When a suspended (112)-oriented film, 2.35 nm in thickness, of Al$_3$Hf [#139] (D0₂₂ structure, 10 atomic layers) is calculated with PBEsol on rescaled r2SCAN geometries (remark: this method missed its lab check on elements' work functions), the workfunction ϕ is 4.08 eV.
When a suspended (0001)-oriented film, 1.12 nm in thickness, of Re [#194] (5-layer slab) is calculated with RPBE on rescaled r2SCAN geometries (remark: this method missed its lab check on elements' work functions), the workfunction ϕ is 4.83 eV.